Calculated properties

1. (10-13) Pt2ZrAl surface (P6_3/mmc): GGA-PBEsol surface energy per unit area 2.04 J/m^2
2. Ti5Re3Pt (P3m1): DFT-LDA D_calc 12.63 g/cm3, signed distance to the hull of all other phases (positive above) 9 meV atom⁻¹, electronic density of states at the Fermi level N(E_F) 0.51 per eV per atom